## Cu2ZnSnSe4 in I-42m, Bi substituting for Cu, 1 in 10
N12 results
remark: doubtful
substitution energy: 1.63 eV

## trigonal platinum bismuth telluride Pt3Bi4Te2 in No. 157, substitutional I impurity at the Te site, 1 in 6
vdW-DF3-opt1 results
remark: doubtful: it includes the strain energy of another functional's geometry
substitution energy: -0.07 eV

## trigonal Al3B5P5As3 in No. 156, substitutional S impurity at the P site (site 1 of 5), 1 in 15
r2SCAN+D4 results
remark: doubtful: the cells may differ in a second way, such as a distortion that only some of them made, so their differences needn't come from the stated change
substitution energy: 1.17 eV

## MgZn7S7Se in P3m1, Br substituting for S (site 6 of 7), 1 in 21
vdW-DF3-opt1 results
remark: doubtful: it includes the strain energy of another functional's geometry
substitution energy: 1.82 eV

## fergusonite NbLuO4, substitutional Ag impurity at the Nb site, 1 in 4
N12 results
substitution energy: 12.79 eV

## orthorhombic lanthanum rhodium nickel phosphide LaRhNiP2 in No. 67, substitutional Co impurity at the Ni site, 1 in 6
DFT-HSE06 results
substitution energy: 0.28 eV

## orthorhombic ScSCl in No. 59, substitutional Ga impurity at the Sc site, 1 in 8
MACE-MPA-0+D3(BJ) (machine-learned potential) results
substitution energy: 4.02 eV

## CsPbAs in Cm, Rb substituting for Cs, 1 in 12
MACE-MPA-0 (machine-learned potential) results
substitution energy: 0.06 eV

## Pd2Si in P31m, Na substituting for Si (site 2 of 2), 1 in 9
DFT-PBEsol results
substitution energy: 2.30 eV

## tetragonal intermetallic FeCo3Al4 in No. 123, substitutional Ir impurity at the Co site (site 2 of 2), 1 in 12
DFT-PBEsol results
substitution energy: -0.58 eV

## TiRuFeAl in F-43m, Os substituting for Ru, 1 in 8
SevenNet-0 (machine-learned potential) results
substitution energy: 0.36 eV

## L21 SnNi2Hf, substitutional Nb impurity at the Hf site, 1 in 8
PET-MAD-S 1.6 (machine-learned potential) results
substitution energy: 1.19 eV

## monoclinic intermetallic Rh5Pt7 in No. 12, substitutional Ir impurity at the Pt site (next to 6 Pt and 6 Rh), 1 in 21
DFT-PBEsol results
substitution energy: 0.07 eV

## monoclinic tin sulfide SnS in No. 11, substitutional Se impurity at the S site, 1 in 16
rVV10 results
substitution energy: 0.34 eV

## alpha-YC2, substitutional O impurity at the C site, 1 in 16
SevenNet-0 (machine-learned potential) results
substitution energy: -2.65 eV

## hexagonal Ga2S3, substitutional Te impurity at the Ga site (site 1 of 2), 1 in 12
PBEsol+D3(BJ) results
remark: doubtful: it includes the strain energy of another functional's geometry
substitution energy: 3.01 eV

## Ga7P4As3 in Imm2, Al substituting for Ga (next to 3 As and 1 P), 1 in 14
DFT-HSE06 results
remark: doubtful: it includes the strain energy of another functional's geometry
substitution energy: -0.34 eV

## zinc telluride ZnTe, substitutional Ru impurity at the Zn site, 1 in 16
PET-OMat-S (machine-learned potential) results
substitution energy: 2.89 eV

## rhombohedral Sb2Se2Te in No. 166, substitutional Ni impurity at the Sb site, 1 in 26
DFT-r2SCAN results
remark: doubtful: it includes the strain energy of another functional's geometry
substitution energy: 0.57 eV

## hexagonal tantalum aluminum carbide Ta3AlC2 in No. 194, substitutional Si impurity at the C site, 1 in 16
PET-OMat-S (machine-learned potential) results
substitution energy: 3.86 eV

## rhombohedral Cd2Mg2S3Te in No. 160, substitutional As impurity at the Te site, 1 in 4
DFT-HSE06 results
remark: doubtful: it includes the strain energy of another functional's geometry
substitution energy: 1.85 eV

## monoclinic Sn3TiSSe7 in No. 6, substitutional As impurity at the Se site (site 3 of 7), 1 in 14
PET-OMat-S+D3(BJ) (machine-learned potential) results
remark: doubtful: it relaxed to a cell whose proportions differ from the given one's by over 8%
substitution energy: 1.23 eV

## orthorhombic barium vanadium nitride Ba2VN3 in No. 63, substitutional S impurity at the N site (6-fold site), 1 in 18
DFT-PBEsol results
substitution energy: 0.65 eV

## stannite ZnCu2GeS4, substitutional O impurity at the S site, 1 in 16
DFT-HSE06 results
remark: doubtful: it includes the strain energy of another functional's geometry
substitution energy: -0.64 eV

## cubic PdSe2, substitutional Ca impurity at the Pd site, 1 in 8
vdW-DF3-opt1 results
remark: doubtful
substitution energy: -2.24 eV

## rhombohedral tantalum tungsten oxide Ta3WO6 in No. 146, substitutional Hf impurity at the Ta site (site 3 of 3), 1 in 12
mBEEF results
remark: doubtful: it includes the strain energy of another functional's geometry
substitution energy: -2.83 eV

## D019 SnMn3, substitutional In impurity at the Sn site, 1 in 6
DFT-r2SCAN results
remark: doubtful: the cell may not be fully relaxed
substitution energy: 0.62 eV

## KHS in Cmcm, Sb substituting for S, 1 in 8
DFT (LDA) results
remark: doubtful: it includes the strain energy of another functional's geometry
substitution energy: 3.44 eV

## Cr3Si-type SnMo3, substitutional Al impurity at the Sn site, 1 in 8
DFT-PBEsol results
substitution energy: -1.07 eV

## RbCdCrCl6 in P312, Mn substituting for Cr, 1 in 6
DFT-HSE06 results
substitution energy: 1.03 eV

## cubic uranium arsenide U3As4 in No. 220, substitutional Nb impurity at the U site, 1 in 12
PBEsol+D3(BJ) results
remark: doubtful: it includes the strain energy of another functional's geometry
substitution energy: 0.59 eV

## monoclinic hafnium selenide HfSe3 in No. 11, substitutional Cd impurity at the Se site (site 2 of 3), 1 in 24
optB88-vdW results
remark: doubtful: it includes the strain energy of another functional's geometry
substitution energy: 0.05 eV